YPt₂Ge in Pnma, #62; G0W0 from r2SCAN; lifetime of electrons at 2 eV by G0W0 10.3 fs; inelastic mean free path of electrons at 2 eV by G0W0 2.5 nm; inelastic mean free path of electrons at 5 eV by G0W0 0.7 nm; lifetime of holes at 2 eV by G0W0 9.6 fs; inelastic mean free path of holes at 2 eV by G0W0 1.7 nm
wurtzite-derived MgGeN₂ (120) surface; r2SCAN+rVV10; surface energy 2.13 J/m2
Lu₂CdO₄ in Fd3̄m, #227; DFT-r2SCAN; shear modulus 56 GPa; Young's modulus 147 GPa
RhSbTe in P2₁3, #198; r2SCAN+D4; net magnetic moment 0.00 μB/atom
orthoferrite TbFeO₃, gap: own, wavelength: 365, period: 100, width: 30, height: 150; r2SCAN+U, with independent particles; film's refractive index n at 365 nm 2.57; film's extinction coefficient k at 365 nm 0.45
BaSrTi₂O₆ in P4/mmm, #123, wavelength: 589; HSE06 with independent particles, at 589 nm; refractive index at 589 nm, if that lies below the direct gap, on HSE06's bands 2.28; birefringence at 589 nm, if that lies below the direct gap, on HSE06's bands 0.003
Sc₂SiTe in I4₁/amd, #141; DFT-HSE06; density 4.43 g/cm³; energy above competing phases 100 meV/atom
Ca₄ZrO₆ in R3̄c, #167; DFT-r2SCAN; shear modulus 44 GPa; Young's modulus 114 GPa
Ni4Al in I4/m; DFT-r2SCAN; calculated band gap 0.00 eV
Y2SnSe in I41/amd; r2SCAN+rVV10; formation energy -1.50 eV/atom
WRe₃ in P6̄m2, #187; DFT-r2SCAN; formation energy 0.16 eV/atom
BaSn(BO3)2 in R-3; DFT-r2SCAN; density 4.80 g/cm³; energy above competing phases -17 meV/atom; cohesive energy 6.08 eV/atom
Cd₃BeS₄ in I4̄2m, #121; Boltzmann equation in the hybrid HSE06; share of the lattice thermal conductivity that is tunnelling between modes at 300 K by the Boltzmann equation in HSE06 1.23 %; ratio of the lattice thermal conductivity in HSE06 at 300 K in the best direction to that in the worst 1.1; lattice thermal conductivity in HSE06 at 300 K in the worst direction 6.99 W/(m K); mean width of the phonons, as a share of their frequency, in HSE06 at 300 K 1.2 %; mean lattice thermal conductivity at 300 K by the Boltzmann equation in HSE06 7.44 W/(m K)
ZnAlSbTe in Pmn21, temperature: 600, bands: hse06, carriers: holes, doping: 19; AMSET without the carriers' screening of phonons (r2SCAN's bands fitted to HSE06's, with spin-orbit coupling); mobility of holes at 600 K by AMSET 59 cm²/(V s); mobility of holes at 600 K by AMSET along the second-best axis 56 cm²/(V s); share of polar phonons in the pure crystal's scattering of holes at 600 K 92 %; rate at which polar phonons scatter holes in the pure crystal at 600 K 58.8 per ps; mobility with 10¹⁹ holes per cm³ at 600 K by AMSET 43 cm²/(V s); conductivity with 10¹⁹ holes per cm³ at 600 K by AMSET 68 S/cm
Ta₂SbS₁₀ in P2₁2₁2, #18; r2SCAN+D4; bulk modulus 12 GPa
AlTi₂O₅ (011) surface in Cmc2₁, #36; DFT-r2SCAN; surface energy 0.97 J/m2